DFT results

Q: What does PBEsol give for Nb3Zr2Te4 [No. 8]?
A: The Zr-site bond length averaged over the 7 nearest neighbours is 2.905 Å.